Simulation summary

## cubic Rb2LiAlH6 (rubidium lithium aluminum hydride) in Fm-3m, No. 225, (110)-oriented surface, 8.4 Å thick layer
r2SCAN+D4+SOC results
ionization potential (IP): 4.48 eV

## tetragonal Sr-Rh-Bi compound Sr3Rh4Bi4 in I-42m, No. 121
DFT-PBEsol results
N(E) within ~0.4 eV of E_F: 0.780 states/eV per atom
DOS spin polarization near E_F: 3.15 %
largest local spin magnetic moment μ_spin: 0.158 μB

## orthorhombic Ta9Pd25Si2 (tantalum palladium silicide) in Immm, No. 71, middle impurity pair
SevenNet-l3i5 (machine-learned potential) results
pairwise interaction energy ΔE_int (positive = repulsive): -0.152 eV

## Pt4Cu5Al in P-1, (100) surface, 8.4 Å film
DFT-PBEsol results
calculated band gap: 0.00 eV

## tetragonal Hf2ZrInC (hafnium zirconium indium carbide) in P4/mmm, No. 123, neutral v_{Hf} defect, supercell size: 30 atoms
DFT-HSE06 results
N(E) within ~0.4 eV of E_F: 0.390 states/eV per atom

## Cu2CdSnSe3Te in Cm, Ni substituting for Cu, 12.5% Ni
CAM-B3LYP results
calculated widest gap in the density of states around E_F: 2.899 eV
calculated occupied-unoccupied gap: 2.899 eV
total magnetic moment per cell: 1 μB
largest local spin magnetic moment μ_spin: 0.928 μB

## hexagonal Y4InSnC2 (yttrium indium tin carbide) in P-6m2, No. 187, neutral Y_{In} defect, supercell size: 32 atoms
DFT-r2SCAN results
mean outward displacement of first-shell atoms from the defect site: 0.053 Å
maximum change in position of a host atom: 0.141 Å

## rhombohedral Nb-Mo-Ag-Al compound Nb3Mo3AgAl in R3, No. 146, Re_{Mo} defect, doped with 16.7% rhenium
DFT-r2SCAN results
N(E) within ~0.4 eV of E_F: 0.912 states/eV per atom

## monoclinic K2CN2 in C2/m, No. 12, (100)-oriented surface, 5.4 Å thick layer
DFT-HSE06 results
ionization potential (IP): 3.19 eV

## trigonal Ca2MnO3 (calcium manganese oxide) in P-3m1, No. 164
DFT-r2SCAN results
largest local spin magnetic moment μ_spin: 4.522 μB

## Mo3S5Te, neutral v_{Mo} defect (next to 6 S) in a sheet, supercell size: 27 atoms
MS0 results
remark: doubtful: the moment doesn't fit the electron count, so bands are partly filled on this k-mesh
calculated widest gap in the density of states around E_F: 0.291 eV
calculated occupied-unoccupied gap: 0.000 eV

## orthorhombic Sc-Ir-Co compound Sc6IrCo5 in Cmmm, No. 65
r2SCAN+rVV10 results
net spin moment: 0.11 μB/atom